Computed values

## Ge(111), with one H on each top Ge atom, etch step (*Ge)SiBr3 + HF(g) + H2O(g) → *GeH + H2O(g) + SiBr3F(g) (HF breaking the last Si-Ge back bond, with H2O as the proton's relay), 1.25 nm² cell
r²SCAN+rVV10 results
remark: its k-points omit Γ, so the gap may be too wide
calculated gap of the thin slab with its surface states (before the step): 1.49 eV
calculated gap of the thin slab with its surface states (after the step, with any gaseous product gone): 1.49 eV

## H-passivated Si(001)-2×1, reaction GeH3SiH3(g) + H* → SiH3* + GeH4(g) (exchange with a surface group; the molecule's Si atom gives one of its own H atoms to the leaving group, and takes the surface's) at a surface Si atom, 2.36 nm² cell
HSE06-D3(BJ)//r²SCAN+rVV10 results
remark: its k-points omit Γ, so the gap may be too wide
calculated gap of the thin slab with its surface states (before the step): 2.41 eV
highest occupied level of the slab (before the step, relative to vacuum): -5.63 eV
lowest unoccupied level of the slab (before the step, relative to vacuum): -3.22 eV
calculated gap of the thin slab with its surface states (at the transition state): 2.38 eV
calculated gap of the thin slab with its surface states (after the step, with any gaseous product gone): 2.41 eV
highest occupied level of the slab (after the step, with any gaseous product gone, relative to vacuum): -5.63 eV

## α-cristobalite SiO2(101) surface with 4.9 single silanol groups/nm², reaction O-GeH3* + H2O → O-GeH2(OH)* + H2 (co-reactant's ligand exchange; following O-H* + Ge2H6 → O-GeH3* + GeH4; the grafted Ge is bonded to one O of the surface; GeH3 = germyl), 1.63 nm² cell
HSE06-D3(BJ)//r²SCAN+rVV10 results
calculated gap of the thin slab with its surface states (before the step): 7.42 eV
highest occupied level of the slab (before the step, relative to vacuum): -8.71 eV
lowest unoccupied level of the slab (before the step, relative to vacuum): -1.28 eV
calculated gap of the thin slab with its surface states (at the transition state): 6.05 eV
calculated gap of the thin slab with its surface states (after the step, with any gaseous product gone): 7.53 eV
highest occupied level of the slab (after the step, with any gaseous product gone, relative to vacuum): -8.79 eV